DFT results

* [Ge(H3SiO4)(H2O)3]⁺ in aqueous solution, seesaw, singlet, ligand bound by 1 O, protonated at O ×3; ligand, in any protonation state: silicate: ωB97M-V/SMD//B3LYP-D4 with no outer waters Wiberg bond index (WBI) for Ge–O(ligand) 0.76, smallest Wiberg bond order among the Ge–OH2 bonds 0.15, max. WBI(Ge–OH2) 0.44